* MoGe2 (space group P6_222): r2SCAN meta-GGA electronic density of states at the Fermi level N(EF) 0.070 per eV per atom
* GaAu4Cu2 (space group I4/mmm): r2SCAN meta-GGA electronic density of states at the Fermi level N(EF) 0.31 per eV per atom
* CuRuLa3 (space group P-1): r2SCAN meta-GGA electronic density of states at the Fermi level N(EF) 0.69 per eV per atom
* Rh4B3 (space group R-3m): r2SCAN meta-GGA electronic density of states at the Fermi level N(EF) 0.43 per eV per atom
* Sn2Co2Ca2C (space group C2/m): r2SCAN meta-GGA electronic density of states at the Fermi level N(EF) 0.37 per eV per atom
* BiSnHf6 (space group Pm-3): r2SCAN meta-GGA electronic density of states at the Fermi level N(EF) 1.20 per eV per atom
* TiEu2F8 (space group C2/m): r2SCAN meta-GGA electronic density of states at the Fermi level N(EF) 0.90 per eV per atom
* RhMoNb4 (space group P2/m): r2SCAN meta-GGA electronic density of states at the Fermi level N(EF) 0.78 per eV per atom
* Co3Ge (space group P6_3/mmc): r2SCAN meta-GGA electronic density of states at the Fermi level N(EF) 0.86 per eV per atom
* Zr2PSe2 (space group R-3m): r2SCAN+rVV10 electronic density of states at the Fermi level N(EF) 0.30 per eV per atom
* Zn3PdTi12 (space group P4/mmm): r2SCAN meta-GGA electronic density of states at the Fermi level N(EF) 0.92 per eV per atom
* Fe3HfB2 (space group P6/mmm): r2SCAN meta-GGA electronic density of states at the Fermi level N(EF) 0.46 per eV per atom
* Al4Ac3Si6 (space group P-3m1): r2SCAN meta-GGA electronic density of states at the Fermi level N(EF) 0.32 per eV per atom
* Sc3Y (space group Imm2): r2SCAN meta-GGA electronic density of states at the Fermi level N(EF) 0.85 per eV per atom
* Y8PtAs3Te4 (space group R-3m): r2SCAN+rVV10 electronic density of states at the Fermi level N(EF) 0.39 per eV per atom
* In5Mg3 (space group I4/mmm): r2SCAN meta-GGA electronic density of states at the Fermi level N(EF) 0.36 per eV per atom
* Fe2V6Ti (space group C2/m): r2SCAN meta-GGA electronic density of states at the Fermi level N(EF) 0.78 per eV per atom
* Ag3CaBa (space group Cmcm): r2SCAN meta-GGA electronic density of states at the Fermi level N(EF) 0.48 per eV per atom
* GaRuMnTi (space group F-43m): r2SCAN meta-GGA electronic density of states at the Fermi level N(EF) 0.45 per eV per atom
* Sc5Si2Sb (space group I4/mcm): r2SCAN meta-GGA electronic density of states at the Fermi level N(EF) 0.72 per eV per atom
* La3O4Te (space group P4/mmm): r2SCAN meta-GGA electronic density of states at the Fermi level N(EF) 0.33 per eV per atom
* Ir3RhSi4 (space group Pm): r2SCAN meta-GGA electronic density of states at the Fermi level N(EF) 0.18 per eV per atom
* Ba7RhAu4 (space group Cm): r2SCAN meta-GGA electronic density of states at the Fermi level N(EF) 0.68 per eV per atom
* In4Pt2Mg (space group R-3m): r2SCAN meta-GGA electronic density of states at the Fermi level N(EF) 0.39 per eV per atom